When the gas-phase oxidative addition RhCl(PF3) + H2 → RhH2Cl(PF3) is calculated with PW6B95-D3(BJ) on a saddle from the learned potential OrbMol-v2 (remark: not checked against measurements; DFT didn't confirm this saddle), the transition-state energy without ZPE or thermal corrections vs. the free reactants (singlet route, step 2 of 2) is -84.5 kJ/mol.

We ran PBE0-D3(BJ) on a saddle from the learned potential OrbMol-v2 on the gas-phase ligand exchange IrCp(CO)2 + AlH3 → IrH(CO)2 + AlH2Cp (remark: not checked against measurements; DFT didn't confirm this saddle) and found that its transition-state energy without ZPE or thermal corrections vs. the free reactants (singlet route, step 2 of 2) is -60.0 kJ/mol.

When the gas-phase oxidative addition of NH3 to RhCl3 to form RhH(NH2)Cl3 is calculated with PW6B95-D3(BJ) on a saddle from the learned potential OrbMol-v2 (remark: not checked against measurements; DFT didn't confirm this saddle; a ground state's spin is unsure), the singlet transition-state energy without ZPE relative to the free reactants is 121.6 kJ/mol.

When the gas-phase protolysis Ru(C2H5)Cp(CO)2 + HCOOH → Ru(HCOO)Cp(CO)2 + C2H6 is calculated with r2SCAN-D4 on a saddle from the learned potential OrbMol-v2 (remark: not checked against measurements; DFT didn't confirm this saddle), the transition-state energy without ZPE or thermal corrections vs. the free reactants (singlet route, step 2 of 2) is 107.2 kJ/mol.

When the gas-phase oxidative addition Ru(PhEt) + H2 → RuH2(PhEt) (PhEt: ethylbenzene) is calculated with PW6B95-D3(BJ) on a saddle from the learned potential OrbMol-v2 (remark: not checked against measurements; DFT didn't confirm this saddle), the transition-state electronic energy relative to the separated reactants (triplet path, step 1 of 2) is -13.5 kJ/mol.

When the gas-phase reaction between MoO<sub>2</sub>I<sub>2</sub> and SiH<sub>2</sub> yielding the insertion product MoO<sub>2</sub>(SiH<sub>2</sub>I)I is calculated with r2SCAN-D4 on a saddle from the learned potential OrbMol-v2 (remark: not checked against measurements; DFT didn't confirm this saddle), the transition-state energy without ZPE or thermal corrections vs. the free reactants (singlet route, step 2 of 2) is -192.2 kJ/mol.

When the gas-phase oxygen transfer WO3 + CO → WO2 + CO2 is calculated with r2SCAN-D4 on a saddle from the learned potential OrbMol-v2 (remark: not checked against measurements; DFT didn't confirm this saddle), the transition-state energy without ZPE or thermal corrections vs. the free reactants (singlet route, step 2 of 2) is -6.9 kJ/mol.

When the ScCl<sub>2</sub> + SiCl<sub>4</sub> abstraction channel of the gas-phase ScCl<sub>3</sub> + SiCl<sub>3</sub> reaction is calculated with PW6B95-D3(BJ) on a saddle from the learned potential OrbMol-v2 (remark: not checked against measurements; DFT didn't confirm this saddle), the electronic energy of the doublet transition state relative to the separated reactants is -33.9 kJ/mol.